Computed values

Crystal  Space group  Functional  Remark  Excess enthalpy over a mechanical mixture of P2/m MnIr₅ and P2/m MnRu₅ [meV/atom]
MnRu3Ir2  P2/m  DFT-r2SCAN  doubtful: it includes the strain energy of another functional's geometry  -33.64